Calculated properties

Formula, Symmetry, Case, Method, Remark, Result, experiment
CuBSSe, Cc, -, DFT-r2SCAN, -, formation energy -0.32 eV/atom, -
Al8 Fe4 U1, I4/mmm, -, DFT (LDA), -, volume 13.6 Å³/atom, -
Au3 Bi3 Se1 Te5, Cm, -, DFT-r2SCAN, doubtful: the gap is so narrow that the bands may be inverted, hole mass (harmonic mean over directions) 0.267 m_e, -
Bi1 In4 S3, I4/mmm, at 3 GPa, DFT (LDA), -, density of states within about 0.2 eV of the Fermi level 0.359 states/eV per atom, -
Na2TlNbO4, I-42m, -1% biaxial strain in the (110) plane, mTASK, -, hole mass (harmonic mean over directions) 2.038 m_e, -
Pd2 Pt1 Tl1, P4/mmm, -0.8% biaxial strain in the (001) plane, DFT-PBEsol, -, "density of states within about 0.2 eV of the Fermi level 0.918 states/eV per atom; mean Fermi velocity 3.263 10⁵ m/s; energy relative to the unstrained cell 1.035 meV/atom; mean in-plane stress, positive in tension -0.975 GPa", -
Co3 U1, R-3m, +3% biaxial strain in the (0001) plane, PBEsol+SOC, -, calculated band gap 0.00 eV, -
YbPd2, Fd-3m, -, DFT-r2SCAN, -, volume 18.1 Å³/atom, -
CuCo2Al3, I4/mmm, -, DFT-r2SCAN, -, volume 11.8 Å³/atom, -
Al6 Nb1 Zr1, Amm2, -, DFT-r2SCAN, -, formation energy -0.41 eV/atom, -
Cr1 Ir9 V2, P4/mmm, -, optB88-vdW, -, net magnetic moment 0.11 μB/atom, -
ordered Cd0.4Zn0.6S0.2Se0.8, R3m, -, DFT-PBEsol, -, mean electron effective mass 0.08 m_e, -
rutile titanium dioxide, P4_2/mnm, -, DFT-HSE06, -, calculated band gap 3.38 eV, band gap 3.0 eV (rutile)
Sn2 Te4 V1, P-1, -, DFT-PBEsol, -, density of states within about 0.4 eV of the Fermi level 0.563 states/eV per atom; largest spin moment on one atom 2.107 μB, -
Au2 Hf1 S1 Se2, C2/m, -, DFT-r2SCAN, -, volume 23.5 Å³/atom, -
Bi1 C2 Cl4 N3, Cmcm, -, DFT-r2SCAN, -, density of states within about 0.4 eV of the Fermi level 0.480 states/eV per atom, -
Al4 Cu1 Ir1 Ni2, R-3m, -, DFT-r2SCAN, -, density 7.982 g/cm³; mean distance to the nearest neighbour 2.525 Å; lattice constant a 4.135 Å; lattice constant c 20.27 Å; mean distance from the Cu site to its 8 nearest neighbours 2.524 Å, -
C5 Hf1 Nb2 Si2, R3m, -4.5% biaxial strain in the (0001) plane, DFT-r2SCAN, -, strain normal to the (0001) plane 2.900 %, -
CuInSnTeSe3, P1, -, DFT-HSE06, -, calculated band gap 1.24 eV, -
Ag2Si3, P-3m1, -, DFT-PBEsol, -, calculated band gap 0.00 eV, -
monoclinic benzene (C6H6), -, at 1.5 GPa, DFT (LDA), without LO-TO splitting, highest zone-center phonon frequency 3078 cm-1, -
CrV2CN2, Fmmm, +0.5% biaxial strain in the (001) plane, DFT-r2SCAN, doubtful, volume 8.9 Å³/atom, -
Al2 Co1 Cu2 Nb1, Pmma, +1% uniaxial strain along [010], DFT (LDA), -, "density of states within about 0.4 eV of the Fermi level 0.556 states/eV per atom; energy relative to the unstrained cell 0.289 meV/atom; uniaxial stress, positive in tension 0.773 GPa", -
ordered YHf0.5Zr0.5Zn6, P-6m2, -, rSCAN, -, density of states within about 0.4 eV of the Fermi level 0.410 states/eV per atom, -
Cd1 Ge2 O5, P-1, -, r2SCAN+rVV10, -, calculated band gap 2.34 eV, -
InGa2TeSe2, -, "sheet, +3% uniaxial strain in its plane, at right angles to a shortest lattice vector", DFT-r2SCAN, -, "hole mass (harmonic mean over directions) 0.256 m_e; energy relative to the unstrained cell 5.310 meV/atom; uniaxial stress, positive in tension 1.718 N/m", -
Ba1 Ga3 Pt2 Sr1, Cm, -, SOGGA, doubtful: it includes the strain energy of another functional's geometry, formation energy -0.70 eV/atom, -
Cu1 O2 Sn1, C2/m, -3% biaxial strain in the (010) plane, r2SCAN+D3(BJ), -, lattice constant a 10.44 Å; lattice constant b 5.159 Å; lattice constant c 5.442 Å; density 5.690 g/cm³; mean distance to the nearest neighbour 1.993 Å; shortest distance from O to its first shell of neighbours 1.925 Å, -
ordered Mg0.2Hg0.2Zn0.6S, Imm2, -, WC, -, calculated smallest direct gap 1.549 eV, -
CSi3, Pmmn, -, DFT-PBEsol, -, volume 14.7 Å³/atom, -
Pb5SiO8, P-1, -, DFT-HSE06, -, calculated band gap 3.30 eV, -
Co5Pd3, R3m, -, DFT-r2SCAN, -, calculated band gap 0.00 eV, -